Calculated properties

[DFT-LDA] Sc2CH2 (P-3m1): density of states within about 0.2 eV of the Fermi level = 0.148 states/eV per atom, shear modulus (Hill average) = 94.56 GPa, Young's modulus (Hill average) = 231.3 GPa, elastic constant C11 = 284.9 GPa, elastic constant C12 = 76.50 GPa, elastic constant C13 = 73.23 GPa
[optB88-vdW] FeCo2Al4 (I4/mmm): density of states within about 0.2 eV of the Fermi level = 0.436 states/eV per atom, spin polarisation near the Fermi level = 9.98 %, largest spin moment on one atom = 0.138 μB
[HSEsol] Zr2TiNb6 (Fmmm), 6 GPa: density of states within about 0.2 eV of the Fermi level = 1.134 states/eV per atom
[WC] Ag5AuCu2 (I4/mmm): density of states within about 0.2 eV of the Fermi level = 0.273 states/eV per atom